Calculated properties

- amorphous indium aluminum oxide with In:Al = 2:1: r²SCAN (remark: a learned potential made the glass; not checked against measurements) share of Al atoms with coordination number 4 62 %, share of Al atoms with coordination number 5 37 %, share of Al atoms with coordination number 6 2 %